CoSi2 [Fm-3m], fluorite-type structure, in tension along [100], other stresses relaxed | r2SCAN (remark: run without spin, though a magnetic state lies lower at the highest stress) | distance between the Si-Si neighbours that the load stretches most (at 0% tensile strain): 2.656 Å | distance between the Si-Si neighbours that the load stretches most (at 1% tensile strain): 2.683 Å | distance between the Si-Si neighbours that the load stretches most (at 2.5% tensile strain): 2.723 Å | distance between the Si-Si neighbours that the load stretches most (at 5% tensile strain): 2.789 Å | distance between the Si-Si neighbours that the load stretches most (at 7.5% tensile strain): 2.856 Å | distance between the Si-Si neighbours that the load stretches most (at 10% tensile strain): 2.922 Å
Si [Fd-3m], in shear on (001) along [100], other stresses relaxed | r2SCAN | distance between the Si-Si neighbours that the load stretches most (at 17.5% shear strain): 2.422 Å | distance between the Si-Si neighbours that the load stretches most (at 21% shear strain): 2.430 Å